{"compound": "HfF₄(100) facet", "system": "top Hf atom (originally bonded to 6 F) carrying 1 dmae (the surface has 1 F fewer; dmae = 2-dimethylaminoethoxide), surface area of 1.52 nm² per cell", "method": "r2SCAN+rVV10", "net Bader charge on the Hf atom [e]": 2.82, "summed ligand Bader charge [e]": -0.42, "outward shift of the Hf atom [Å]": 0.07, "shortest Hf–surface bond length [Å]": 2.06, "no. of Hf-surface bonds left": 5}